Simulation summary

formula, system, method, remark, result
"Al/P co-substituted Pca2₁ Hf0.5Zr0.5O2 (Al on 6.25% of cation sites, P on 6.25% of cation sites)", "zero external stress, random alloy modelled by one Hf14Zr14Al2P2O64 SQS", HSE06, -, "average low-frequency dielectric constant at constant strain 24.1; long-axis (a) static dielectric constant, strain-clamped 19.7; constant-strain static dielectric constant, b-axis component 24.0; ε33^S (static, polar axis c) 28.5"
"(Sr, Hf) co-substituted perovskite BaTiO3 (2 Sr on Ba sites and 2 Hf on Ti sites per 8 formula units)", "single SQS realization, stress-free, space group Cm, pseudocubic a ≤ b ≤ c, single-domain, 0 K, fixed-strain (clamped) response", r2SCAN+rVV10 with PBEsol's Born charges and ε∞, "this method missed its lab check; the cell is polar, so this may be a frozen ferroelectric's response", ⟨εs⟩ 43.7; static dielectric constant along a 50.6; static permittivity εb 50.6; static dielectric constant along c 29.9
monoclinic P21/c Hf0.25Zr0.75O2 with 6.25% cation-site Sr doping and 3.12% of O sites vacant for charge compensation, "zero external stress, random alloy modelled by one Zr23Hf7Sr2O62 SQS", HSE06, -, "average low-frequency dielectric constant at constant strain 19.1; lowest principal static dielectric constant at constant strain 16.3; ε2^S (static, ε1^S ≤ ε2^S ≤ ε3^S, principal values) 20.2; largest principal static dielectric constant at fixed strain 20.8"
rock-salt CaO with 4 Sr for Ca in 16 formula units, "one quasi-random cell, stress-free, space group Fmm2, pseudocubic axes a ≤ b ≤ c, single domain at 0 K and fixed strain", LDA, the same calculation in r2SCAN+rVV10 missed its lab check, ⟨εs⟩ 17.6; static dielectric constant along a 17.5; static permittivity εb 17.5; static dielectric constant along c 17.9
Hf0.5Zr0.5O2 in the polar orthorhombic (Pca2₁) phase with anion-site N (3.12%) and compensating vacancies on 1.56% of the O sites, "(111) film, +2% biaxial strain, one Hf16Zr16O61N2 SQS", LDA, not checked against measurements, "average low-frequency dielectric constant at constant strain 24.9; ε⊥ (static, normal to the film plane, fixed strain) 23.4; one third of the trace of the optical dielectric tensor 5.41; long-axis (a) static dielectric constant, strain-clamped 21.7; constant-strain static dielectric constant, b-axis component 26.5; ε33^S (static, polar axis c) 26.6"
HfO2 in the polar orthorhombic (Pca2₁) phase with anion-site N (3.12%) and compensating vacancies on 1.56% of the O sites, "(001) film, biaxial misfit strain -2%, Hf32O61N2 computational cell", PBEsol, not checked against measurements, "average low-frequency dielectric constant at constant strain 20.6; ε⊥ (static, normal to the film plane, fixed strain) 21.8; one third of the trace of the optical dielectric tensor 5.23; long-axis (a) static dielectric constant, strain-clamped 18.6; constant-strain static dielectric constant, b-axis component 21.6; ε33^S (static, polar axis c) 21.8"
tetragonal (P42/nmc) Hf0.5Zr0.5O2 with Ge on 6.25% of the cation sites and Ce on 6.25% of the cation sites, "stress-free, one quasi-random Hf14Zr14Ge2Ce2O64 cell", r²SCAN, "the same calculation in r2SCAN+rVV10 missed its lab check; the tetragonal cell is distorted, and is tetragonal only on average; functionals disagree widely", "average low-frequency dielectric constant at constant strain 54.3; lowest principal static dielectric constant at constant strain 20.3; ε2^S (static, ε1^S ≤ ε2^S ≤ ε3^S, principal values) 67.2; largest principal static dielectric constant at fixed strain 75.3"
tetragonal P42/nmc ZrO2 with Ho substituting 12.5% of the cation sites and charge-compensating vacancies on 3.12% of the O sites, "zero external stress, random alloy modelled by one Zr28Ho4O62 SQS", r2SCAN+rVV10, this method missed its lab check, "average low-frequency dielectric constant at constant strain 35.0; lowest principal static dielectric constant at constant strain 27.3; ε2^S (static, ε1^S ≤ ε2^S ≤ ε3^S, principal values) 36.1; largest principal static dielectric constant at fixed strain 41.5"
"ZrO2:Ca,Nb (6.25 and 12.5 cat%, respectively) in the monoclinic P21/c phase", "zero external stress, random alloy modelled by one Zr26Nb4Ca2O64 SQS", HSE06, -, "average low-frequency dielectric constant at constant strain 20.7; lowest principal static dielectric constant at constant strain 16.9; ε2^S (static, ε1^S ≤ ε2^S ≤ ε3^S, principal values) 21.6; largest principal static dielectric constant at fixed strain 23.7"
"Hf0.5Zr0.5O2, tetragonal, S.G. P42/nmc, cation sites 3.12% Mg and 6.25% Ta", "zero external stress, random alloy modelled by one Zr15Hf14Ta2MgO64 SQS", r2SCAN+rVV10, "this method missed its lab check; the tetragonal cell is distorted, and is tetragonal only on average; functionals disagree widely; the atoms moved further after the cell was relaxed, which leaves some stress", "average low-frequency dielectric constant at constant strain 45.6; lowest principal static dielectric constant at constant strain 18.9; ε2^S (static, ε1^S ≤ ε2^S ≤ ε3^S, principal values) 47.8; largest principal static dielectric constant at fixed strain 70.1"
"(La, Al) co-substituted perovskite BaTiO3 (1 La on Ba sites and 1 Al on Ti sites per 8 formula units)", "constant-strain, single-domain values at 0 K for one stress-free quasirandom R3m structure, pseudocubic axes ordered a ≤ b ≤ c", r2SCAN+rVV10 with PBEsol's Born charges and ε∞, "this method missed its lab check; the cell is polar, so this may be a frozen ferroelectric's response", ⟨εs⟩ 92.2; static dielectric constant along a 92.2; static permittivity εb 92.2; static dielectric constant along c 92.2
polar orthorhombic (Pca21) ZrO2 with Si on 3.12% of the cation sites and Ce on 3.12% of the cation sites, "stress-free, one quasi-random Zr30SiCeO64 cell", LDA, -, "average low-frequency dielectric constant at constant strain 26.0; long-axis (a) static dielectric constant, strain-clamped 21.6; constant-strain static dielectric constant, b-axis component 27.7; ε33^S (static, polar axis c) 28.7"